Computed values

hexagonal Mo3 Se8 W1 (space group P-6m2), neutral Se vacancy (V_Se) (site 3 of 4), 36-atom supercell
functional: hybrid DFT (HSE06)
calculated largest spacing between adjacent energy levels near the Fermi level: 0.700 eV
calculated E_gap (HOMO-LUMO): 0.700 eV

alpha-cristobalite germanium dioxide, N incorporated on the O sublattice (N_O), 1 out of 16
functional: DFT (r2SCAN)
remark: doubtful
calculated largest spacing between adjacent energy levels near the Fermi level: 2.049 eV
measured: undoped GeO2 (rutile, P42/mnm): band gap = 4.6 eV

RhF3 (space group R-3c), O substituting for F, 16.7% O
functional: HSE06@PBE
calculated largest spacing between adjacent energy levels near the Fermi level: 1.678 eV
calculated E_gap (HOMO-LUMO): 1.678 eV
total spin magnetic moment of the cell: 1 μB
maximum local spin moment: 0.267 μB

rhombohedral Cd6 S1 Se5 (space group R3)
functional: DFT-PBEsol
calculated largest spacing between adjacent energy levels near the Fermi level: 0.606 eV
calculated E_gap (HOMO-LUMO): 0.606 eV